crystal; symmetry; system; theory; conduction band minimum below the vacuum level [eV]
cubic BAs; -; (110) slab, 10.2 Å thin film; hybrid DFT (HSE06); 4.43
rhombohedral AsP; R3m; (11-20) slab, 5.4 Å thin film; DFT (PBE); 4.66